{"formula": "Y3SBr7", "sg": "P3m1, trigonal", "xc": "r2SCAN+rVV10", "E_f [eV/atom]": -2.15}
{"formula": "wilkmanite (Ni3Se4)", "sg": "C2/m, monoclinic", "xc": "DFT (r2SCAN)", "bandwidth of hyperbolic dispersion [eV]": 0.00, "absorptive part ε2 of the interband dielectric function averaged from 800 to 2500 nm": 36}
{"formula": "TiCr2Al5", "sg": "I4/mmm", "xc": "DFT (r2SCAN)", "remark": "metallic, and in good metals electrons carry most of the heat", "bulk/shear modulus ratio": 1.39, "longitudinal sound velocity [km/s]": 7.33, "shear-wave speed cs [km/s]": 4.44, "mean sound speed [km/s]": 4.91, "TD [K]": 592, "minimum lattice contribution to the thermal conductivity [W m-1 K-1]": 1.5}
{"formula": "CrF3", "sg": "C2/m, monoclinic", "xc": "r2SCAN+U+rVV10", "volume per atom [Å^3/atom]": 12.3}